Formula; Symmetry; Case; Theory; Remark; Result; expt.
fluorite-type AuAl2; -; (111) surface plane, 3.5 Å thick film; DFT-r2SCAN; doubtful: the k-mesh, or the interpolation on it, may be too coarse; work function 4.1 eV; -
HfCd; P4/nmm; (110) surface plane, 8.6 Å thick film; DFT-PBEsol; -; density of states within about 0.2 eV of the Fermi level 0.792 states/eV per atom; -
SnSiO4; P21; -; SevenNet-0 (machine-learned potential); -; "shear modulus (Hill average) 25.59 GPa; Young's modulus (Hill average) 59.44 GPa; highest zone-centre vibration of the computed cell 1057 cm⁻¹; Poisson's ratio (Hill average) 0.161; longitudinal speed of sound in a polycrystal 4.125 km/s; transverse speed of sound in a polycrystal 2.622 km/s"; -
Zn3InGaO6; R3m; substitutional Mg on the In site, 1/4 substitution; vdW-DF-cx; doubtful: it includes the strain energy of another functional's geometry; substitution energy -0.5 eV; -
face-centered cubic Ac; -; (110) surface plane, 9.8 Å thick film; DFT (LDA); -; work function 2.9 eV; -
Ti2Al5; R-3m; -; DFT-PBE; -; density of states within about 0.4 eV of the Fermi level 0.662 states/eV per atom; -
ScAlBr4Cl2; P-1; -; DFT-HSE06; -; calculated band gap 3.3 eV; -
In2SeS; R3m; 2D form, 2-layer stack; HSE06@PBE; -; calculated band gap 1.8 eV; -
HfZr2TiSi4; Pm; neutral Si self-interstitial, 32-atom simulation cell, with respect to the elemental phases; PET-OMAD-S (machine-learned potential); -; formation energy 3.6 eV; -
CaLa2S4; I-42d; substitutional Na on the Ca site, 1/4 substitution; MACE-MPA-0 (machine-learned potential); -; substitution energy 1.9 eV; -
WCr2Si6; C222; -; PET-OMat-S (machine-learned potential); -; lowest optical phonon at the zone centre (negative if imaginary) 166.4 cm⁻¹; -
ScSbSeTe2; R3m; -; DFT (LDA); -; calculated smallest direct gap 0.959 eV; -
In2Ga2As3N; Fmm2; -; DFT-PBEsol; -; energy of mixing from InGaAs2 and InGaN2 in the P-4m2 structure 87.54 meV/atom; -
ScInN2; -; (11-20) film, about 8 Å thick ({110} on the underlying cubic axes), with Sb for the outermost N; rev-vdW-DF2; -; work function 4.4 eV; -
InAl2Sb3; P3m1; (11-20) surface plane, 6.6 Å thick film; DFT-PBE; doubtful: it includes the strain energy of another functional's geometry; surface energy 0.5 J/m²; -
monoclinic ZrO2; P21/c; (010) surface, 10.4 Å film; rigid-ion Morse (force field); -; surface energy 3.9 J/m²; ZrO2 (monoclinic, P21/c): mean surface energy = 1.9 J/m² (surface enthalpy, derived from calorimetric data)
Hf2ZrS6; C2/m; 2D form, 2-layer stack; HSE06@PBE; -; calculated band gap 2.0 eV; -
BaSrBi3Sb3; P-4m2; -; DFT-PBEsol; doubtful: the cell and its end members may not have kept one structure; energy of mixing from BaSrBi6 and BaSrSb6 in the P4/mmm structure -0.074 meV/atom; -
Hf3Ru3BiAsP; P-6; -; PET-OMat-S (machine-learned potential); -; formation energy -0.6 eV per atom; -
HfC; P63mc; substitutional Bi on the Hf site (5-fold site), 1/16 substitution; DFT-PBEsol; doubtful: the moment doesn't fit the electron count, so bands are partly filled on this k-mesh; "net spin moment of the cell 0.552 μB; largest spin moment on one atom 0.060 μB"; -
Al5P4As; I-4; (100) surface plane, 17.6 Å thick film; revPBE; -; electron affinity 4.5 eV; -
2H-SiC; -; neutral vacancy on the Si sublattice, 36-site supercell; SCAN; -; "net spin moment of the cell 2 μB; largest spin moment on one atom 0.365 μB"; -
ScVC2; R-3m; -; DFT-PBE; -; density of states within about 0.2 eV of the Fermi level 0.220 states/eV per atom; -
Ta2CN; Imm2; (100) surface, 7.4 Å film; DFT-PBEsol; -; work function 4.4 eV; -